Simulation summary

With r²SCAN, we obtain for zinc blende cadmium selenide (F-43m) a hole polaron binding energy (Fröhlich model) of 25 meV and an electron polaron binding energy (Fröhlich model) of 9 meV. With r²SCAN, we obtain for chalcopyrite CdSiAs2 (I-42d) a hole polaron binding energy (Fröhlich model) of 5 meV and an electron polaron binding energy (Fröhlich model) of 3 meV. With r²SCAN, we obtain for α-niobium oxyphosphate a hole polaron binding energy (Fröhlich model) of 297 meV and an electron polaron binding energy (Fröhlich model) of 309 meV. Calculations on MgBe₂Se₃ (Cc) with r²SCAN yield a hole polaron binding energy (Fröhlich model) of 53 meV and an electron polaron binding energy (Fröhlich model) of 35 meV.